Cs2PaF7 (C2/c); DFT (r2SCAN); first moment of the normalized cesium partial phonon density of states: 64 cm^-1; first moment of the normalized protactinium partial phonon density of states: 142 cm^-1; first moment of the normalized fluorine partial phonon density of states: 257 cm^-1
tetragonal ordered Cu3Ta0.5Nb0.5Te4 (P-4m2), at 300 K; r2SCAN+rVV10; median mean free path of heat carriers: 93 nm; thermal-conductivity-weighted median phonon group velocity: 1.6 km/s; κ-weighted median phonon relaxation time: 51 ps
LuPS4 (P21/c); r2SCAN and r2SCAN+rVV10; static dielectric constant κ: 8
BaZrTeO6 (P-31c), holes; r2SCAN + SOC; Seebeck coefficient at 600 K and a carrier concentration of 1e+18 cm⁻³: 770 μV/K; Seebeck coefficient at 600 K and a carrier concentration of 1e+19 cm⁻³: 572 μV/K; Seebeck coefficient at 600 K and a carrier concentration of 1e+20 cm⁻³: 374 μV/K; Seebeck coefficient at 600 K and a carrier concentration of 1e+21 cm⁻³: 178 μV/K
La2ScTaO7 (Imma), holes; HSE06 + SOC; Seebeck coefficient at room temperature and a carrier concentration of 1e+18 cm⁻³: 626 μV/K; Seebeck coefficient at room temperature and a carrier concentration of 1e+19 cm⁻³: 429 μV/K; Seebeck coefficient at room temperature and a carrier concentration of 1e+20 cm⁻³: 240 μV/K; Seebeck coefficient at room temperature and a carrier concentration of 1e+21 cm⁻³: 90 μV/K
CsNiF3 (R-3m); hybrid DFT (HSE06); clamped-ion dielectric permittivity ε(∞): 2.41; optical refractive index: 1.55; birefringence Δn: 0.018; sub-bandgap reflectance: 0.047; electronic polarizability: 6.19 Å³ per formula unit [lab value: CsNiF3 (P63/mmc): refractive index 1.5102 (at 589 nm, greatest principal value)]
Mo(PO4)F (C2/m), at 300 K; r2SCAN+U; phonon thermal conductivity: 5.1 W m⁻¹ K⁻¹; isotope-pure lattice thermal conductivity (LTC): 5.1 W m⁻¹ K⁻¹; κph with boundary scattering for 100 nm grains: 4.2 W m⁻¹ K⁻¹; lattice component of thermal diffusivity: 2.4 mm²/s; isochoric heat capacity Cv: 2.15 MJ/(m³ K); heat-capacity-weighted anharmonic linewidth-to-frequency ratio in percent: 2.4
tetragonal Ag6SiO4(SO4) (I41/amd); HSE06 + SOC; σa/τ (undoped, 600 K): 0.00058 ×10¹⁸ per Ω m s; σa/τ (undoped, 900 K): 0.019 ×10¹⁸ per Ω m s; undoped electrical conductivity over relaxation time along the c axis at 600 K: 0.00077 ×10¹⁸ per Ω m s; undoped electrical conductivity over relaxation time along the c axis at 900 K: 0.026 ×10¹⁸ per Ω m s
half-Heusler ZrNiSn (F-43m), electrons; r2SCAN + SOC (remark: The undoped crystal's own electrons and holes change the coefficient by 10 μV/K or more up to 10¹⁸ per cm³ at 600 K and up to 10¹⁹ at 900 K, and the second set's often at heavier doping and lower temperature too. Those values hang on the gap, and on giving electrons and holes the same relaxation time. HSE06 gives these bands a gap of 0.58 eV); Seebeck coefficient at 900 K and a carrier concentration of 1e+18 cm⁻³: -137 μV/K; Seebeck coefficient at 900 K and a carrier concentration of 1e+19 cm⁻³: -291 μV/K; Seebeck coefficient at 900 K and a carrier concentration of 1e+20 cm⁻³: -304 μV/K; Seebeck coefficient at 900 K and a carrier concentration of 1e+21 cm⁻³: -132 μV/K
Cu2HgSnTe4 (I-42m); r2SCAN + SOC (remark: The undoped crystal's own electrons and holes change the coefficient by 10 μV/K or more up to 10²⁰ per cm³ at 300 K, up to 10²⁰ at 600 K and up to 10²⁰ at 900 K, and the second set's often at heavier doping and lower temperature too. Those values, of which some even have their sign reversed, hang on the overlap, and on giving electrons and holes the same relaxation time. r2SCAN can close a real gap. HSE06 gives these bands a gap of 0.19 eV); undoped a-axis Seebeck coefficient at room temperature: -11 μV/K; undoped a-axis Seebeck coefficient at 600 K: -25 μV/K; undoped a-axis Seebeck coefficient at 900 K: -30 μV/K; thermoelectric power of the undoped crystal parallel to the c axis at room temperature: 0 μV/K; thermoelectric power of the undoped crystal parallel to the c axis at 600 K: -8 μV/K; thermoelectric power of the undoped crystal parallel to the c axis at 900 K: -10 μV/K
hexagonal AlSe (P63/mmc); r2SCAN+rVV10 and r2SCAN; frequency ω of the strongest infrared-active mode: 298 cm^-1; intensity of the strongest IR band: 422 km/mol; IR intensity summed over all modes: 464 km/mol; highest longitudinal-optic (LO) polar mode frequency: 349 cm^-1
cubic Rb2SiF6 (Fm-3m), electrons in the conduction band; r2SCAN + SOC; Seebeck coefficient at room temperature and a carrier concentration of 1e+18 cm⁻³: -414 μV/K; Seebeck coefficient at room temperature and a carrier concentration of 1e+19 cm⁻³: -222 μV/K; Seebeck coefficient at room temperature and a carrier concentration of 1e+20 cm⁻³: -73 μV/K
monoclinic BaAg2GeSe3S (Cm); r2SCAN+rVV10 and r2SCAN; frequency ω of the strongest infrared-active mode: 377 cm^-1; intensity of the strongest IR band: 323 km/mol; IR intensity summed over all modes: 1407 km/mol; highest longitudinal-optic (LO) polar mode frequency: 393 cm^-1
HfSe2 (R-3m); hybrid DFT (HSE06); clamped-ion dielectric permittivity ε(∞): 8.29; optical refractive index: 2.88; birefringence Δn: 0.919; sub-bandgap reflectance: 0.235; electronic polarizability: 13.1 Å³ per formula unit [lab value: HfSe2 (P-3m1): electronic permittivity 8.05 (in the basal plane, infrared reflectivity), refractive index 2.84]
AuGa5Te8 (C2); HSE06 + SOC; Seebeck coefficient along the maximum-conductivity direction at zero doping and T = 300 K: -321 μV/K; Seebeck coefficient along the maximum-conductivity direction at zero doping and T = 600 K: -264 μV/K; Seebeck coefficient along the maximum-conductivity direction at zero doping and T = 900 K: -210 μV/K; 300 K undoped thermopower along the axis of second-highest σ: -225 μV/K; 600 K undoped thermopower along the axis of second-highest σ: -121 μV/K; 900 K undoped thermopower along the axis of second-highest σ: -91 μV/K
monoclinic Fe6OF11 (Cm); r2SCAN+U and HSE06 (remark: signs depend on the cell's orientation); piezoelectric strain coefficient d11: -2.0 pC/N; piezoelectric strain coefficient d12: 0.9 pC/N; piezoelectric strain coefficient d13: 0.8 pC/N; piezoelectric strain coefficient d15: -1.9 pC/N; piezoelectric strain coefficient d24: -0.6 pC/N; piezoelectric strain coefficient d26: -0.2 pC/N
cubic HfS2 (Fd-3m); HSE06 + SOC; intrinsic conductivity normalised by the relaxation time τ at 900 K: 0.0017 ×10¹⁸ per Ω m s
Zn3Al2S6 (R3); DFT (r2SCAN); one-dimensional rms displacement of Zn atoms at 298 K: 0.108 Å; one-dimensional rms displacement of Al atoms at 298 K: 0.095 Å; one-dimensional rms displacement of S atoms at 298 K: 0.097 Å
tetragonal Ba2Sr2As2O (I4/mmm); r2SCAN+rVV10; E_f: -1.9 eV per atom
orthorhombic Y3CoO6 (Cmc21); r2SCAN+U and HSE06; highest longitudinal-optic (LO) polar mode frequency: 712 cm^-1
InGaO2 (R-3m); HSE06 + SOC; intrinsic carrier density at room temperature: 4.3e+18 cm⁻³; intrinsic carrier density at 600 K: 1.6e+19 cm⁻³; intrinsic carrier density at 900 K: 3.4e+19 cm⁻³
Y2SiO4(CO3) (P-1), holes; HSE06 + SOC (remark: The holes are so heavy that they may hop rather than move in bands, which the calculation assumes); Seebeck coefficient at 600 K and a carrier concentration of 1e+18 cm⁻³: 780 μV/K; Seebeck coefficient at 600 K and a carrier concentration of 1e+19 cm⁻³: 581 μV/K; Seebeck coefficient at 600 K and a carrier concentration of 1e+20 cm⁻³: 382 μV/K; Seebeck coefficient at 600 K and a carrier concentration of 1e+21 cm⁻³: 180 μV/K
monoclinic AlNbO4 (C2/m), electrons in the conduction band; r2SCAN + SOC; Seebeck coefficient at 900 K and a carrier concentration of 1e+18 cm⁻³: -753 μV/K; Seebeck coefficient at 900 K and a carrier concentration of 1e+19 cm⁻³: -554 μV/K; Seebeck coefficient at 900 K and a carrier concentration of 1e+20 cm⁻³: -357 μV/K; Seebeck coefficient at 900 K and a carrier concentration of 1e+21 cm⁻³: -168 μV/K
LaSn2 (Cmmm); DFT (r2SCAN); ħω_p,a: 4.8 eV; ωp (E ∥ b): 3.4 eV; ħω_p,c: 4.2 eV
monoclinic TeO2 (C2/c), electrons in the conduction band; r2SCAN + SOC; Seebeck coefficient at 900 K and a carrier concentration of 1e+18 cm⁻³: -665 μV/K; Seebeck coefficient at 900 K and a carrier concentration of 1e+19 cm⁻³: -468 μV/K; Seebeck coefficient at 900 K and a carrier concentration of 1e+20 cm⁻³: -277 μV/K; Seebeck coefficient at 900 K and a carrier concentration of 1e+21 cm⁻³: -129 μV/K
rhombohedral Zn2Fe3RhO8 (R-3m); r2SCAN+U; one-dimensional rms displacement of Zn atoms at 0 K: 0.041 Å; one-dimensional rms displacement of Fe atoms at 0 K: 0.040 Å; one-dimensional rms displacement of Rh atoms at 0 K: 0.030 Å; one-dimensional rms displacement of O atoms at 0 K: 0.052 Å
Ba3HfF10 (Cmcm); DFT (r2SCAN); first moment of the normalized barium partial phonon density of states: 103 cm^-1; first moment of the normalized hafnium partial phonon density of states: 171 cm^-1; first moment of the normalized fluorine partial phonon density of states: 271 cm^-1
double perovskite Sr2DyRuO6, at 600 K; DFT (r2SCAN); 50% quantile of the κL-weighted phonon frequency distribution: 60 cm^-1; 90% quantile of the κL-weighted phonon frequency distribution: 187 cm^-1
CrN (Cmcm); DFT (r2SCAN); one-dimensional rms displacement of Cr atoms at 0 K: 0.035 Å; one-dimensional rms displacement of N atoms at 0 K: 0.048 Å
orthorhombic Mg7SiN6 (Ibam), electrons in the conduction band; r2SCAN + SOC; Seebeck coefficient at 600 K and a carrier concentration of 1e+18 cm⁻³: -421 μV/K; Seebeck coefficient at 600 K and a carrier concentration of 1e+19 cm⁻³: -229 μV/K; Seebeck coefficient at 600 K and a carrier concentration of 1e+20 cm⁻³: -81 μV/K
tetragonal Ir3Si (I4/mcm), at 600 K; DFT (r2SCAN) (remark: metallic, and in good metals electrons carry most of the heat; by r2SCAN, their part is 9.3 W/(m K) at 300 K; the lattice part leaves out scattering by electrons, so may be too high); phonon thermal conductivity: 2.3 W m⁻¹ K⁻¹; isotope-pure lattice thermal conductivity (LTC): 2.3 W m⁻¹ K⁻¹; κph with boundary scattering for 100 nm grains: 2.1 W m⁻¹ K⁻¹; lattice component of thermal diffusivity: 0.78 mm²/s; isochoric heat capacity Cv: 2.96 MJ/(m³ K); heat-capacity-weighted anharmonic linewidth-to-frequency ratio in percent: 3.8
monoclinic Pb3ZrTi2O9 (Cm); DFT (r2SCAN) (remark: signs depend on the cell's orientation); e11: 4.43 C/m2; e12: 1.74 C/m2; e13: 0.40 C/m2; e15: -1.17 C/m2; e24: 1.30 C/m2; e26: 5.09 C/m2